Calculated properties

At the VASP (LDA) level, ballistically displaced In in GaAs subjected to −1.5% strain shows a threshold displacement energy (TDE) of 11.8 eV, a return barrier Eb of 0.451 eV and a relaxation volume of the pair of -7.69 Å3.